compound  system  theory  mean bond length from Ta to the ligand's phenolic O [Å]  mean bond length from Ta to the ligand's carboxyl O [Å]  mean bond length from Ta to oxo [Å]  mean bond length from Ta to hydroxide [Å]  mean bond length from Ta to water [Å]  number of hydrogen bonds donated to the outer waters
TaO(C7H4O3)(OH)2(H2O)⁻ (aq)  octahedral, singlet, ligand bound by 1 carboxyl O and 1 phenolic O; ligand, in any protonation state: salicylate  B3LYP-D4/C-PCM with 12 explicit outer waters  2.016  2.093  1.792  1.980  2.364  4